Computed values

## GdB3O6 in C2/c, U: 5, valence: 3
r2SCAN+U, with Gd³⁺ and U = 5 eV results
uppermost filled 4f level position calculated with r2SCAN + Hubbard U: -5.0 eV
position of the lowest unoccupied 4f level (r2SCAN+U): 6.7 eV